Simulation summary

crystal, space group, theory, volume [Å3/atom]
Nb6WPd, "I4/mmm, No. 139", r²SCAN, 17
CdGa4P4Se, "Cm, No. 8", r²SCAN, 22
Ca2PdAu, "Cmmm, No. 65", HSEsol, 22
Pd4Te, P-421c, rev-vdW-DF2, 17
Nb2W, "I4/mmm, No. 139", PET-OMat-S (machine-learned potential), 18
Mn2Pd12BiSb, "I4/mmm, No. 139", r²SCAN, 16
NiAgCu3, "R3m, No. 160", r²SCAN, 13
Ba2CaO3, "Immm, No. 71", MACE-MPA-0 (machine-learned potential), 19
W2B3, Imm2, GGA-PBEsol, 10
Tl2Cu2HfSe4, "C2/m, No. 12", PET-OMAD-S (machine-learned potential), 22
CsRbTlCl5, "Imm2, No. 44", GGA-PBEsol, 35
AsP2S6, P-31m, r²SCAN+D3(BJ), 19
Zr3TiO8, "Cmmm, No. 65", MACE-MPA-0 (machine-learned potential), 13
Sn3GeCSi7, "Cm, No. 8", PET-OMat-S (machine-learned potential), 21
Na3AsS4, "Pmn21, No. 31", GGA-PBEsol, 27
TiNbMnRu, P4mm, PET-OMat-S (machine-learned potential), 15